First-principles data

We ran transition-state theory on optB88-vdW//r2SCAN+rVV10 on H2O adsorbed on a full inhibitor layer of butanoic acid (bound by nPrCOOH → C4H7O* + O* + ½ H2; 4.0 per nm²) on bare W(110) (1.48 nm² cell, gas at 10 Pa) (remark: r2SCAN+rVV10 missed its lab check on layers' densities and losses) and found that its base-10 logarithm of the equilibrium fractional coverage of the intact adsorbate at 250 °C, without reactions is -8.2.

When the reaction Mo(PhEt)2 → Mo(PhEt)* + PhEt (Mo(PhEt)2 = bis(ethylbenzene)molybdenum) on OH-terminated amorphous HfO2 (6.7 OH nm⁻²) (surface cell area 1.19 nm², p = 10 Pa) is calculated with transition-state theory on optB88-vdW//r2SCAN+rVV10 (remark: r2SCAN+rVV10 missed its lab check on sticking probabilities; a lower path may exist; an approximate top, which may be no true saddle; crowded by its periodic images; its electronic state is in doubt; one patch of a glass that a learned potential made; the saddle covers only part of the step; with estimated vibrations), the Arrhenius activation energy of the surface reaction starting from the adsorbed state at 250 °C is 2.00 eV, the log10 of the rate constant from the adsorbed state in s⁻¹ at 250 °C is -7.4, the log10 of the rate constant of the reverse reaction in s⁻¹ at 250 °C is 4.3 and the log10 γ (γ = reaction probability per collision) at 250 °C is -11.7.

When the reaction MoCl5 → MoCl4* + Cl* at a full inhibitor layer of 3-hexyne (bound by hexyne → C6H10*; 0.6 per nm²) on disordered RuO2 layer on Ru(0001), with 3.8 OH per nm² (a model of ruthenium's native oxide) (1.57 nm² cell, gas at 10 Pa) is calculated with transition-state theory on r2SCAN+rVV10 (remark: not checked against measurements; from a constrained structure, not a true saddle; one patch of a glass that a learned potential made; with estimated vibrations), the log10 of the rate constant of the reverse reaction in s⁻¹ at 400 °C is 12.2.

We ran transition-state theory on rev-vdW-DF2//r2SCAN+rVV10 on Si(NCO)4 adsorbed on clean Cu(111) (0.88 nm² supercell) (remark: this method missed its lab check on desorption) and found that its decadic logarithm of the molecular desorption rate constant in s⁻¹ at 150 °C is 12.2.

We ran r2SCAN+rVV10 on the reaction O-H* + RuO4 → O-RuO3(OH)* at a full inhibitor layer of (dimethylamino)dimethyl(octyl)silane (bound by SiMe2(nOct)(NMe2) + H* → SiC10H23* + C2H7N; 2.8 per nm²) on OH-terminated amorphous SiO2 (4.1 OH nm⁻²) (1.45 nm² supercell) (remark: an unconfirmed saddle; one patch of a glass that a learned potential made; the slab has a lower form) and found that its Bader net atomic charge of the reacting H at the saddle point is 0.65 e and its Bader net atomic charge of the reacting Ru at the saddle point is 2.43 e.

When the reaction N-H* + Hf(OtBu)4 → N-Hf(OtBu)3* + tBuOH (Hf(OtBu)4 = tetrakis(tert-butoxo)hafnium) on amorphous Si3N4 with 4.3 F and 4.3 NH per nm² (1.16 nm² cell) is calculated with optB88-vdW//r2SCAN+rVV10 (remark: r2SCAN+rVV10 missed its lab check on barriers; crowded by its periodic images; its edge-sharing tetrahedra may be unusually reactive; one patch of a glass that a learned potential made; the slab has a lower form), the E_TS − E_IS, with the adsorbed state as initial state (IS) is 0.72 eV and the E_TS relative to the separated reactants is -0.89 eV.

We ran transition-state theory on optB88-vdW//r2SCAN+rVV10 on the reaction [C2H5O]* + Ru(tmm)(CO)3 → [C2H5O]Ru(tmm)(CO)2* + CO (Ru(tmm)(CO)3 = tricarbonyl(trimethylenemethane)ruthenium) at a full inhibitor layer of ethanol (bound by EtOH + OH* → C2H5O* + H2O; 5.7 per nm²) on wurtzite CoO(0001) with 5.7 bridging OH per nm² (a model of cobalt's native oxide) (1.40 nm² cell, gas at 10 Pa) (remark: not checked against measurements; from a constrained structure, not a true saddle; the final products' energy is unknown; this method nearly closes the oxide's gap; with estimated vibrations) and found that its log10 of the net rate per site in s⁻¹ at 150 °C, ignoring competing reactions is -49.0, its log10 of the net rate per site in s⁻¹ at 250 °C, ignoring competing reactions is -39.7 and its log10 of the net rate per site in s⁻¹ at 350 °C, ignoring competing reactions is -33.4.

When tricarbonyl(trimethylenemethane)ruthenium adsorbed on a full inhibitor layer of butylsilane (bound by SiH3(nBu) → SiC4H10* + H2; 6.3 per nm²), less one molecule per cell, on clean Ru(0001) (surface cell area 1.57 nm², p = 10 Pa) is calculated with transition-state theory on r2SCAN+rVV10 (remark: not checked against measurements; the reference layer relaxed to a lower form; with estimated vibrations), the base-10 logarithm of the equilibrium fractional coverage of the intact adsorbate at 250 °C, without reactions is -10.4.

When bis(acetylacetonato)dicarbonylruthenium adsorbed on clean Pt(111) (1.67 nm² supercell) is calculated with rev-vdW-DF2//r2SCAN+rVV10 (remark: this method missed its lab check on desorption; its electronic state is in doubt; the adsorbed molecule has a nearly broken bond), the E_ads of the molecule (negative = bound) is -2.31 eV.

When the reaction Mo(CO)6 → Mo(CO)5* + CO on hydroxyl-covered wurtzite ZnO(0001) (bridging OH coverage 5.6 nm⁻²) (surface cell area 1.08 nm², p = 10 Pa) is calculated with transition-state theory on ωB97M-V//r2SCAN+rVV10 (remark: r2SCAN+rVV10 missed its lab check on sticking probabilities; the polar slab has an unscreened field), the Arrhenius activation energy of the surface reaction starting from the adsorbed state at 250 °C is 1.02 eV, the log10 of the rate constant from the adsorbed state in s⁻¹ at 250 °C is 3.3, the log10 of the rate constant of the reverse reaction in s⁻¹ at 250 °C is 4.3 and the log10 γ (γ = reaction probability per collision) at 250 °C is -9.0.

When the reaction Ru(tmm)(CO)3 → Ru(tmm)(CO)2* + CO* (Ru(tmm)(CO)3 = tricarbonyl(trimethylenemethane)ruthenium) at a full inhibitor layer of acetic acid (bound by AcOH → C2H3O* + O* + ½ H2; 3.9 per nm²), less one molecule per cell, on clean Mo(110) (surface cell area 1.54 nm², p = 10 Pa) is calculated with transition-state theory on rev-vdW-DF2//r2SCAN+rVV10 (remark: not checked against measurements; from a constrained structure, not a true saddle; the inhibitors move aside, over an unknown barrier; the top is only an upper limit; the top may be a constrained point on the way into the layer; with estimated vibrations), the log10 of the rate constant from the adsorbed state in s⁻¹ at 250 °C is -0.9.

When MoCl5 adsorbed on a full inhibitor layer of aniline (bound by aniline → C6H6N* + ½ H2; 2.4 per nm²), less one molecule per cell, on clean Ta(110) (1.23 nm² supercell) is calculated with rev-vdW-DF2//r2SCAN+rVV10 (remark: not checked against measurements), the E_ads of the molecule (negative = bound) is -6.62 eV.

When the reaction Hf(OiPr)4 → HfC12H28O4(H)* (in which the surface's Si-H bond parts, with what it took from the surface in brackets; Hf(OiPr)4 = tetraisopropoxohafnium) on Si(100)-(2×1):H with one H per dimer atom (surface cell area 2.36 nm², p = 10 Pa) is calculated with transition-state theory on rev-vdW-DF2//r2SCAN+rVV10 (remark: this method missed its lab check on sticking probabilities; other bonds change too; the product can fall back, so it assumes a further step that takes 1 s; with estimated vibrations), the log10 of the net rate per site in s⁻¹ at 150 °C, ignoring competing reactions is -12.4, the log10 of the net rate per site in s⁻¹ at 250 °C, ignoring competing reactions is -13.3, the log10 of the net rate per site in s⁻¹ at 350 °C, ignoring competing reactions is -13.8 and the log10 of the net rate per site in s⁻¹ at 450 °C, ignoring competing reactions is -14.2.

When the reaction [C2H5S]* + Mo(CO)6 → [C2H5S]Mo(CO)5* + CO at a full inhibitor layer of ethanethiol (bound by EtSH → C2H5S* + ½ H2; 5.0 per nm²), less one molecule per cell, on clean TiN(100) (surface cell area 1.78 nm², p = 10 Pa) is calculated with transition-state theory on rev-vdW-DF2//r2SCAN+rVV10 (remark: not checked against measurements; with estimated vibrations), the Arrhenius activation energy of the surface reaction starting from the adsorbed state at 250 °C is 0.98 eV, the log10 of the rate constant from the adsorbed state in s⁻¹ at 250 °C is 3.7 and the log10 γ (γ = reaction probability per collision) at 250 °C is -11.3.

We ran transition-state theory on r2SCAN+rVV10 on the reaction O-H* + Ru(tmm)(CO)3 → O-Ru(CO)3(tmm·H)* (Ru(tmm)(CO)3 = tricarbonyl(trimethylenemethane)ruthenium) on hydroxyl-covered hexagonal La2O3(0001) (OH coverage 10.0 nm⁻²) (surface cell area 1.20 nm², p = 10 Pa) (remark: this method missed its lab check on sticking probabilities; includes a rearrangement of the surface; the saddle may be that of another motion; the slab has a lower form; the surface has many forms, and lower ones may exist; with estimated vibrations) and found that its log10 of the forward prefactor in s⁻¹ at 250 °C, with the adsorbed state as the initial state is 11.9 and its log10 of the rate constant from the adsorbed state in s⁻¹ at 250 °C is 2.8.

When the reaction O-[C3H9Si]* + MoCl5 → O-MoCl4* + [C3H9Si]Cl at a full inhibitor layer of (dimethylamino)trimethylsilane (bound by SiMe3(NMe2) + H* → SiC3H9* + C2H7N; 2.7 per nm²), less one molecule per cell, on a-MoO3 with 4.1 OH/nm² (Mo native oxide model) (1.46 nm² supercell) is calculated with rev-vdW-DF2//r2SCAN+rVV10 (remark: not checked against measurements; a product has no bond to the surface, and might desorb; a surface atom is drawn up, over an unknown barrier; its electronic state is in doubt; may be too low, as electrons probably enter the slab's coarsely sampled conduction band; one patch of a glass that a learned potential made; other bonds change too), the ΔE_r for forming the adsorbed products from the non-interacting reactants is -0.10 eV and the ΔE_rxn (separated reactants → separated products) is 0.30 eV.